{"formula": "am-InGaZnO4", "case": "O atom (neighbours Ga at 1.82 Å (which has 4 O), Zn at 1.95 Å (4 O), Zn at 1.97 Å (4 O); 5.86 Å from the defect) at an O vacancy (charge +1; the missing O was bonded to 2 Ga and 1 Zn; nearest metals Ga at 1.1 Å, Zn at 2.1 Å, Ga at 2.8 Å, Ga at 3.0 Å and Ga at 3.2 Å)", "xc": "r2SCAN meta-GGA", "remark": "a learned potential made the glass; this form is never the stable one in HSE06", "integrated s spin density within the atom's PAW sphere [electrons]": 0.006, "atomic p spin population (PAW sphere) [electrons]": 0.044}